Computed values

- single cobalt adatom on Cu(111) whose surface layer is a quarter Pb: transition-state theory on r2SCAN+rVV10 (remark: not checked against measurements; the added element's arrangement is assumed) rate per path of hopping in the easiest direction (25 °C) 310 s⁻¹, rate per path of hopping in the easiest direction (100 °C) 31000 s⁻¹, rate per path of hopping in the easiest direction (250 °C) 6.1e+06 s⁻¹, rate per path of hopping in the easiest direction (400 °C) 1.1e+08 s⁻¹
- lone Mn adatom on 3% biaxially compressed Pt(111): transition-state theory on RPBE with r2SCAN+rVV10's prefactor (remark: not checked against measurements) rate per path of hopping in the easiest direction (25 °C) 2e+10 s⁻¹, rate per path of hopping in the easiest direction (100 °C) 5.4e+10 s⁻¹
- a single Pd adatom on Mo(211): transition-state theory on RPBE with r2SCAN+rVV10's prefactor (remark: the same calculation in r2SCAN+rVV10 missed its lab check on barriers) rate per path of hopping in the easiest direction (25 °C) 1.4e+08 s⁻¹, rate per path of hopping in the easiest direction (100 °C) 9.2e+08 s⁻¹, rate per path of hopping in the easiest direction (250 °C) 7.7e+09 s⁻¹, rate per path of hopping in the easiest direction (400 °C) 2.5e+10 s⁻¹